{"formula": "RuNi5Al6", "sg": "Cmmm, orthorhombic", "xc": "PBEsol", "volume [Å³/atom]": 12.0}
{"formula": "ordered Ta0.75Nb2.25Cr", "sg": "Pm-3m, cubic", "xc": "PBEsol", "volume [Å³/atom]": 15.9}
{"formula": "ordered In0.4Al0.6P0.6As0.4", "sg": "Imm2, orthorhombic", "xc": "PBEsol", "volume [Å³/atom]": 23.2}
{"formula": "ordered Si0.5Ge0.5", "sg": "C2/m, monoclinic", "xc": "PBEsol", "volume [Å³/atom]": 21.4}